Formula & Space group & Method & Electron effective mass [electron masses] \\
\hline
monoclinic AlB$_3$SbAs$_3$ & Cm & optB86b-vdW & 0.35 \\
wolframite-type GaTaO$_4$ & - & DFT (LDA) & 0.91 \\